Calculated properties

## KTlLi3I5 (potassium thallium lithium iodide) [Cm, no. 8]
optB88-vdW results
remark: doubtful: it includes the strain energy of another functional's geometry
energy of mixing from K2Li3I5 and Tl2Li3I5 in the C2/m structure: 0.417 meV/atom